First-principles data

crystal	space group	functional	result
orthorhombic Al1 Cd1 Sb1 Te1	Pca2_1, #29	HSE06	theoretical E_g (direct) 1.91 eV; theoretical band gap with SOC 1.69 eV
foordite (tin niobate)	-	HSE06	theoretical E_g (direct) 2.57 eV